Ag₃Mg₃Pd₂ in P6̄2m, neutral hydrogen at an interstitial site, 24-atom cell, from the pure elements / HSE06 (remark: doubtful: it includes the strain energy of another functional's geometry) / formation energy E_f 0.23 eV
CoCuInSc in F4̄3m, neutral indium on the copper site, 32-atom cell, from the pure elements / r2SCAN (remark: doubtful) / formation energy E_f 0.82 eV
GeTh₂ in I4/mcm, (101) surface, 11.6 Å film / N12 / DOS within ~0.2 eV of E_F 1.147 states/eV per atom
FePt₆V₂ in P6̄2m / PBEsol (remark: not the ground state) / B_0 263 GPa
ordered MnAsSe₂.₅S₁.₅ in P1 / rev-vdW-DF2 / total magnetic moment per atom 0.37 Bohr magnetons per atom
CuFe₃Sc₂ in P6₃/mmc, (101̄0) surface, 8.3 Å film / r2SCAN / DOS within ~0.2 eV of E_F 0.864 states/eV per atom / spin polarization P close to the Fermi level -39.88 % / max. atomic spin moment m_s 2.843 Bohr magnetons
As₃In₇Sb₄ in Cm, neutral missing indium atom (site 6 of 7), 42-atom cell, from the pure elements / r2SCAN / formation energy E_f 2.50 eV
MoS₂Se₂Ti in P3m1, neutral missing titanium atom, 24-atom cell / r²SCAN+D3(BJ) (remark: doubtful: the cell, or its vacuum, may be too small for this result) / average outward displacement of the defect's nearest neighbors 0.169 angstrom / largest host-atom relaxation distance 1.566 angstrom
N₇Sc₅Y₂ in C2/m, (100) surface, 10.2 Å film / r2SCAN / calculated smallest valence-to-conduction band gap at the same k-point 1.248 eV
AuNaPbSe₂ in P1̄ / HSE06 / calculated largest E_g near the Fermi energy 1.429 eV / calculated energy gap between occupied and unoccupied states 1.429 eV
C₅MoSi₂Ti₂ in P3m1, platinum substituting for titanium (site 1 of 2), 1 in 8 / rMS-RPBEl (remark: doubtful: it includes the strain energy of another functional's geometry) / energy of substitution 2.10 eV
NbCoAl5 in P4/mmm, neutral Nb-on-Co antisite, 28-atom cell, from the pure elements / HSE06 (remark: doubtful: it includes the strain energy of another functional's geometry) / formation energy E_f 3.02 eV
I₂O₂Sr₂Zn in C2/m, cadmium substituting for zinc, 1 in 6 / HSE06 / unit cell dimension a 11.79 angstrom / unit cell dimension b 4.185 angstrom / c lattice constant 8.533 angstrom / average distance from the impurity site to the 2 nearest atoms 2.039 angstrom / relative variation of the volume per atom 0.497 %
Cs₂Sb in Pnma, neutral missing antimony atom (11-fold site), 48-atom cell / PBEsol / calculated largest E_g near the Fermi energy 0.229 eV / calculated energy gap between occupied and unoccupied states 0.000 eV
BaSr2CrF8 in P-1, neutral Ba-on-Sr antisite, 36-atom cell / HLE16 / total magnetization of the cell 11.99 Bohr magnetons / max. atomic spin moment m_s 3.918 Bohr magnetons
AuCaIn in Pnma, (100) surface, 7.3 Å film / HSE06 (remark: doubtful: it includes the strain energy of another functional's geometry) / surface energy γ 0.89 J m-2
Rb₃S₂Se₂Ta in Fmm2, neutral missing selenium atom, 32-atom cell / DD-r²SCANH (remark: doubtful) / calculated largest E_g near the Fermi energy 2.398 eV
In₃LaSc₂ in P4/mmm, (101) surface, 10.3 Å film / LDA (VWN) / DOS within ~0.2 eV of E_F 0.964 states/eV per atom
Os₂Sm in P6₃/mmc, (101̄0) surface, 4.6 Å film / PBEsol / surface energy γ 1.96 J m-2
Au₄BaIn₆ in P6̄m2, neutral missing gold atom (8-fold site), 33-atom cell / r2SCAN / average outward displacement of the defect's nearest neighbors -0.055 angstrom / largest host-atom relaxation distance 0.098 angstrom
Ga₆ScY₂ in P6/mmm, (101̄0) surface, 19.0 Å film / HSE06 (remark: doubtful: it includes the strain energy of another functional's geometry) / surface energy γ 1.11 J m-2
AuCu₂Mg₃Y₃ in P6̄2m / LDA (remark: doubtful: it includes the strain energy of another functional's geometry) / formation energy per atom -0.35 eV/atom
CrPt4PdP in P4/mmm, neutral Pd-on-P antisite, 28-atom cell / r2SCAN / DOS within ~0.4 eV of E_F 0.731 states/eV per atom / spin polarization P close to the Fermi level 47.18 % / total magnetization of the cell 11.84 Bohr magnetons / max. atomic spin moment m_s 3.172 Bohr magnetons
GeNi₃Si in P6̄m2, (112̄0) surface, 7.6 Å film / r2SCAN / calculated bandgap energy 0.00 eV
AgY₄Zn in P4/mmm, (110) surface, 5.0 Å film / HSE06 (remark: doubtful: it includes the strain energy of another functional's geometry) / surface energy γ 0.94 J m-2
ordered Mg₀.₅Zn₀.₅S in Pnma, (100) surface, 9.4 Å film / r²SCAN+D3(BJ) / surface energy γ 0.59 J m-2
CRb in Pnma, (010) surface, 11.7 Å film / HSE06 / calculated bandgap energy 3.13 eV
AgAu₄Nb in P4/mmm, neutral missing silver atom, 24-atom cell, from the pure elements / HSE06 (remark: doubtful: it includes the strain energy of another functional's geometry) / formation energy E_f 0.78 eV
AuC₂K in C2/m / r2SCAN / mean atomic volume 23.5 Å³ per atom
GaRhTiV in F4̄3m / PBEsol / total magnetic moment per atom 0.73 Bohr magnetons per atom
ordered In₀.₂Ga₀.₈P₀.₂As₀.₈ in Imm2, (010) surface, 6.0 Å film / r2SCAN / avg. NN distance r_NN 2.444 angstrom / slab thickness between the outermost nuclei 4.714 angstrom / shortest interatomic distance 2.359 angstrom
LiSrCrF6 in P312, neutral H interstitial, 27-atom cell, from the pure elements / HSE06 (remark: doubtful: it includes the strain energy of another functional's geometry) / formation energy E_f 1.96 eV